r2SCAN+U run on Magnéli phase V9O17 finished: O vacancy formation energy E_vac at the surface = 2.98 eV
r²SCAN run on B2 MnNi, neutral manganese vacancy, Mn-rich finished: ΔE_f = 2.07 eV
r²SCAN run on orthorhombic barium hafnium nitride BaHf4N6 [#63], (001)-oriented surface finished: surface energy σ = 1.42 J m⁻²
the study of adsorption in HSE06 (starting from r2SCAN's structures) run on tetragonal rubidium zinc arsenide RbZn4As3 [#123], (001)-oriented surface finished: E_ads of CO (HSE06) = -0.11 eV
r2SCAN+U run on Cu8Mn7FeO16 [P-1] (remark: the magnetic order is undecided) finished: net magnetization = 0.03 μB/atom
HSE run on tetragonal potassium hafnium selenide K4HfSe4 [#137] finished: calculated band gap = 3.68 eV
r2SCAN+rVV10 run on tetragonal barium lanthanum oxide Ba4LaO5 [#79] finished: E_form = -2.91 eV/atom
r²SCAN run on tetragonal lithium neptunium oxide Li4NpO5 [#87], (001)-oriented surface finished: surface energy σ = 0.65 J m⁻²
r²SCAN run on Y10OsAl3 [P63/mmc] finished: ρ = 4.99 g/cc, E_hull (compound itself excluded from the hull) = -3 meV/atom, cohesive energy = 4.59 eV/atom, electronic DOS g(E_F) = 0.77 per eV per atom
r²SCAN run on orthorhombic Al1 La3 Mg1 O8 Sr1 [#38] finished: ρ = 6.17 g/cc, E_hull (compound itself excluded from the hull) = 5 meV/atom, cohesive energy = 6.43 eV/atom
r²SCAN run on monoclinic tin niobium oxide SnNbO4 [#15] finished: E_form = -2.34 eV/atom
r2SCAN+rVV10 run on orthorhombic Mg3 Se2 Te1 [#36], (100)-oriented surface finished: surface energy σ = 0.53 J m⁻²
r²SCAN run on monoclinic O4 Pd1 Sb1 [#14], (11-1)-oriented surface, on: anion finished: H adsorption energy at an anion site = -1.61 eV
the study of a defect in HSE06 (with r2SCAN+rVV10's lattice and size correction) run on orthorhombic C4 K1 La1 N8 Si1 [#18], oxygen-on-nitrogen substitution finished: HSE06 defect acceptor level above the VBM = 2.45 eV, HSE06 depth of the defect's deepest level from the nearer band edge = 2.45 eV, dopant donor ionisation energy from the conduction-band edge calculated with HSE06 = 2.84 eV
r²SCAN run on Zr27AsTe26 [P-6m2] (remark: metallic, and in good metals electrons carry most of the heat) finished: Debye-averaged speed of sound = 3.14 km s⁻¹, max. P-wave velocity V_P over all directions = 5.61 km s⁻¹, min. single-crystal sound speed (all directions) = 2.38 km s⁻¹, longitudinal acoustic impedance of the polycrystalline aggregate = 37.1 MRayl, amorphous limit of the lattice thermal conductivity at room temperature from the Cahill model = 0.67 W/(m·K)
r2SCANh run on monoclinic zinc hafnium osmium oxide Zn16Hf7OsO32 [#12] finished: V/N = 12.6 A^3/atom
HSE run on tetragonal rubidium zinc tin telluride Rb2ZnSnTe4 [#82] finished: calculated band gap = 1.97 eV
r2SCAN+rVV10 run on tetragonal Ge7 Pd1 Te16 [#82] finished: modulus of rigidity (G) = 14 GPa, elastic modulus = 35 GPa
a search for hops corrected in HSE06 (with a learned potential, which alone relaxed some or all structures) run on Zr2MoO6 [P-1] finished: copper interstitial migration energy along the most favorable pathway (HSE06) = 0.534 eV
r2SCAN+rVV10 run on inverse perovskite Ba3PbO [Pm-3m] finished: ρ = 6.50 g/cc, E_hull (compound itself excluded from the hull) = -67 meV/atom, cohesive energy = 4.17 eV/atom, electronic DOS g(E_F) = 0.02 per eV per atom
r²SCAN run on monoclinic potassium calcium iridium oxide K2Ca2IrO6 [#12] finished: incompressibility = 62 GPa
r2SCANh run on hexagonal magnesium titanium oxide Mg2Ti3O8 [#186] finished: calculated band gap = 4.11 eV
r²SCAN run on triclinic hafnium ruthenium oxide Hf7RuO16 [#1], (110)-oriented surface (remark: may be polar) finished: surface energy σ = 1.60 J m⁻²
r2SCAN+rVV10 run on monoclinic lanthanum copper selenide LaCuSe2 [#14] finished: ρ = 6.51 g/cc, E_hull (compound itself excluded from the hull) = -13 meV/atom, cohesive energy = 4.98 eV/atom [experiment: density 6.65 g/cm³ (monoclinic, X-ray)]